{"formula": "OH-covered m-HfO2(-111) (terminal hydroxyls: 2.3 nm⁻², bridging hydroxyls: 2.3 nm⁻²)", "case": "HfCl4 adsorbed on a full inhibitor layer of aniline (bound by aniline + OH* → C6H6N* + H2O; 4.6 per nm²), less one molecule per cell,, 1.31 nm² surface unit cell", "xc": "ωB97M-V//r2SCAN+rVV10", "remark": "not checked against measurements", "E_ads of the molecule (negative = bound) [eV]": -0.76}
{"formula": "a-Si3N4 surface bearing 4.3 NH2 groups and 4.3 NH groups per nm²", "case": "bis(ethylcyclopentadienyl)ruthenium adsorbed on a full inhibitor layer of (3-aminopropyl)triethoxysilane (bound by APTES → SiC9H22NO3* + H*; 1.7 per nm²), less one molecule per cell,, 1.16 nm² surface unit cell", "xc": "ωB97M-V//r2SCAN+rVV10", "remark": "not checked against measurements; one patch of a glass that a learned potential made; the slab has a lower form", "E_ads of the molecule (negative = bound) [eV]": -1.38}
{"formula": "clean copper (111) surface", "case": "hydridodimethylaluminium adsorbed on a full inhibitor layer of butanethiol (bound by BuSH → C4H9S* + ½ H2; 6.1 per nm²), less one molecule per cell,, 1.48 nm² surface unit cell", "xc": "r2SCAN+rVV10", "remark": "not checked against measurements", "E_ads of the molecule (negative = bound) [eV]": -1.62}
{"formula": "bare TiN(100)", "case": "tricarbonyl(trimethylenemethane)ruthenium adsorbed on a full inhibitor layer of 1,2-ethanedithiol (bound by ethanedithiol → C2H5S2* + ½ H2; 3.4 per nm²), less one molecule per cell,, 1.78 nm² cell", "xc": "r2SCAN+rVV10", "remark": "not checked against measurements; the reference layer relaxed to a lower form", "E_ads of the molecule (negative = bound) [eV]": -0.90}
{"formula": "bare Ru(0001)", "case": "(cyclopentadienyl)tris(dimethylamido)hafnium adsorbed on a full inhibitor layer of butyl(dimethylamino)dimethylsilane (bound by SiMe2(nBu)(NMe2) → SiC8H20N* + ½ H2; 1.9 per nm²), less one molecule per cell,, 1.57 nm² cell", "xc": "r2SCAN+rVV10", "remark": "not checked against measurements", "E_ads of the molecule (negative = bound) [eV]": -1.96}
{"formula": "clean tungsten (110) surface", "case": "MoF6 adsorbed on a full inhibitor layer of aniline (bound by aniline → C6H6N* + ½ H2; 2.7 per nm²), 1.48 nm² surface unit cell", "xc": "rev-vdW-DF2//r2SCAN+rVV10", "remark": "not checked against measurements", "E_ads of the molecule (negative = bound) [eV]": -1.82}
{"formula": "methylated amorphous SiO2 (a model of SiOCH), with 2.8 Si-CH3 and 1.4 OH per nm²", "case": "triisobutylaluminium adsorbed on a full inhibitor layer of (dimethylamino)trimethylsilane (bound by SiMe3(NMe2) + H* → SiC3H9* + C2H7N; 0.7 per nm²), 1.45 nm² cell", "xc": "rev-vdW-DF2//r2SCAN+rVV10", "remark": "not checked against measurements; one patch of a glass that a learned potential made; the slab may have a lower form", "E_ads of the molecule (negative = bound) [eV]": -0.80}
{"formula": "θ-TaN(0001), with a full layer of NH in the places of the next N", "case": "aniline adsorbed, 0.89 nm² cell", "xc": "rev-vdW-DF2//r2SCAN+rVV10", "remark": "not checked against measurements; a structure isn't fully relaxed; its electronic state is in doubt", "E_ads of the molecule (negative = bound) [eV]": -0.50}
{"formula": "molybdenum (110) surface with an ordered (2×1) oxygen adlayer in three-fold hollows at half-monolayer coverage", "case": "MoO2Cl2 adsorbed on a full inhibitor layer of butanethiol (bound by BuSH → C4H9S* + ½ H2; 5.0 per nm²), 1.82 nm² surface unit cell", "xc": "rev-vdW-DF2//r2SCAN+rVV10", "remark": "not checked against measurements", "E_ads of the molecule (negative = bound) [eV]": -0.58}
{"formula": "amorphous MoO3 with 4.1 OH per nm² (a model of molybdenum's native oxide), carrying the product of Ru(PhEt)(Et-chd) → Ru(PhEt)* + Et-chd", "case": "H2 adsorbed, 1.46 nm² cell", "xc": "optB88-vdW//r2SCAN+rVV10", "remark": "not checked against measurements; a structure isn't fully relaxed; includes a rearrangement of the surface; its electronic state is in doubt; one patch of a glass that a learned potential made; the precursor's own reaction is doubtful", "E_ads of the molecule (negative = bound) [eV]": -0.19}
{"formula": "amorphous Ta2O5 with 4.7 OH per nm²", "case": "H2 adsorbed on a full inhibitor layer of ethanol (bound by EtOH + OH* → C2H5O* + H2O; 4.7 per nm²), 1.27 nm² cell", "xc": "optB88-vdW//r2SCAN+rVV10", "remark": "r2SCAN+rVV10 missed its lab check on layers' densities and losses; one patch of a glass that a learned potential made; the slab has a lower form", "E_ads of the molecule (negative = bound) [eV]": -0.12}
{"formula": "wurtzite CoO(0001) with 5.7 bridging OH per nm² (a model of cobalt's native oxide)", "case": "MoCl5 adsorbed on a full inhibitor layer of butylphosphonic acid (bound by BuPO3H2 → PC4H10O3* + H*; 2.8 per nm²), 1.40 nm² cell", "xc": "HSE06-D3(BJ)//r2SCAN+rVV10", "remark": "not checked against measurements", "E_ads of the molecule (negative = bound) [eV]": -1.40}
{"formula": "Si(100)-(2×1), with one H on each dimer atom, carrying the product of Si-H* + Ru(tmm)(CO)3 → Si-Ru(CO)3(tmm·H)*", "case": "H2 adsorbed, 1.18 nm² cell", "xc": "optB88-vdW//r2SCAN+rVV10", "remark": "not checked against measurements; the precursor's own reaction is doubtful", "E_ads of the molecule (negative = bound) [eV]": -0.05}
{"formula": "bare C54-TiSi2(001)", "case": "H2O adsorbed on a full inhibitor layer of acetylacetone (enol) (bound by Hacac → C5H7O2* + H*; 2.6 per nm²), 1.57 nm² cell", "xc": "optB88-vdW//r2SCAN+rVV10", "remark": "r2SCAN+rVV10 missed its lab check on layers' densities and losses; includes a rearrangement of the surface; the slab has a lower form", "E_ads of the molecule (negative = bound) [eV]": -0.45}
{"formula": "amorphous Al2O3 with 7.2 OH per nm², carrying the product of O-H* + MoCp2H2 → O-MoH2(C5H5)* + CpH", "case": "H2 adsorbed, 1.11 nm² surface unit cell", "xc": "ωB97M-V//r2SCAN+rVV10", "remark": "not checked against measurements; one patch of a glass that a learned potential made; the slab has a lower form", "E_ads of the molecule (negative = bound) [eV]": -0.13}